The (0001) surface of Sn₂AuPd₃La₂ (P3m1, #156) (outermost layer Sn, subsurface Pd) was studied in r²SCAN, where its WF equals 4.55 eV.
Within r²SCAN, the (100) surface of SnFe₄Ti (F-43m, #216) (outermost layer Sn, subsurface 2 Fe) is found to have a WF of 4.63 eV.
The (211) surface of A15 Mo3Ge (Pm-3n) (ending in Mo over MoGe) was studied in r²SCAN, where its WF equals 4.24 eV.
Within r²SCAN, the (001) surface of In₂AuZr₃ (P4/mmm, #123) (outermost layer In, subsurface Zr and In) is found to have a WF of 4.11 eV.
The (110) surface of C15 ScIr2 (Fd-3m) (ending in half a plane of Ir over ScIr) was studied in r²SCAN, where its WF equals 4.42 eV.
The (101) surface of CoZr₂ (I4/mcm, #140) (outermost layer Zr, subsurface Co) was studied in r²SCAN, where its WF equals 3.68 eV.
Within r²SCAN+rVV10, the (20-3) surface of TaMn₂S₆ (C2/m, #12) (outermost layer S, subsurface S, TaS (out of TaS₂), MnS (out of MnS₂) and MnS₂) is found to have a WF of 5.50 eV.
The (001) surface of monoclinic Cr₃Se₄ (outermost layer Cr, subsurface Se) was studied in r²SCAN, where its WF equals 3.90 eV.
The (10-11) surface of AuMg₃ (P-3c1, #165) (outermost layer a half-occupied layer of MgAu, subsurface Mg) was studied in r²SCAN, where its WF equals 3.73 eV.
The (100) surface of Heusler InZrCu₂ (outermost layer a half-occupied layer of Cu, subsurface ZrIn) was studied in r²SCAN, where its WF equals 4.35 eV.
Within r²SCAN, the (111) surface of C15b Ni₅Hf (outermost layer 3 Ni, subsurface Hf) is found to have a WF of 4.84 eV.
Within r²SCAN, the (10-11) surface of TaRu3 (R-3m) (ending in 2 Ru over 2 Ru and TaRu) is found to have a WF of 4.54 eV.
The (0001) surface of Al₃RhCa₂ (P6₃/mmc, #194) (outermost layer Rh, subsurface Ca) was studied in r²SCAN, where its WF equals 2.64 eV.
Within r²SCAN, the (100) surface of Pd₃LaS₄ (Pm-3n, #223) (outermost layer a half-occupied layer of LaPd₂, subsurface PdS₄) is found to have a WF of 3.59 eV.
The (021) surface of ScSe5 (Cmcm) (ending in Se over Se, Sc, Se and Se) was studied in r²SCAN+rVV10, where its WF equals 5.15 eV.
The (100) surface of BaZn5 (Cmcm) (ending in Zn over Zn and Zn) was studied in r²SCAN, where its WF equals 4.26 eV.
Within r²SCAN, the (10-11) surface of SnAg₄P₁₀ (R3m, #160) (outermost layer Ag₂SnP, subsurface 3 P) is found to have a WF of 4.55 eV.
Within r²SCAN, the (010) surface of RhRu₂YB₂ (Cmmm, #65) (outermost layer YRh, subsurface B) is found to have a WF of 3.93 eV.
Within r²SCAN+rVV10, the (0001) surface of CuPt-ordered InSb₀.₅As₀.₅ (outermost layer Sb, subsurface In) is found to have a WF of 5.76 eV.
The (111) surface of InIrCoZr (F-43m, #216) (outermost layer a half-occupied layer of Co, subsurface In) was studied in r²SCAN, where its WF equals 4.12 eV.
The (010) surface of ordered NiGe₀.₅Si₀.₅ (Pmc2₁, #26) (outermost layer Ge, subsurface Ni) was studied in r²SCAN, where its WF equals 4.57 eV.
The (0001) surface of Nb2PtGa3 (P63/mmc) (ending in half a plane of Ga over Nb) was studied in r²SCAN, where its WF equals 4.46 eV.
Within r²SCAN, the (100) surface of Pt₃RuSc₄ (P4/mmm, #123) (outermost layer 4 Sc, subsurface RuPt₃) is found to have a WF of 3.57 eV.
Within r²SCAN+rVV10, the (10-10) surface of Bi₂FeGd₆ (P-62m, #189) (outermost layer Gd, subsurface Bi) is found to have a WF of 3.34 eV.